Simulation summary

| formula | space group | theory | remark | energy of mixing from Sc2BiO2 and In2BiO2 in the I4/mmm structure [meV/atom] |
|---|---|---|---|---|
| Bi2 In1 O4 Sc3 | Amm2, no. 38 | MACE-MPA-0 (machine-learned potential) | doubtful: the cell and its end members may not have kept one structure | 21.47 |